crystal  space group  case  functional  mean atomic volume [Å^3/atom]
Sn2AgCuSc2S6  Cm, monoclinic  +1% uniaxial deformation along [100]  PBEsol  20.5